Simulation summary

crystal, space group, method, share of the density of states projected onto magnetic ions at the poorer gap edge in dynamical mean-field theory (0 if there is no gap or a wide band sets it) [%]
La3Ru, "Pnma, orthorhombic", r2SCAN+DMFT at 600 K with a fixed double counting, 0.00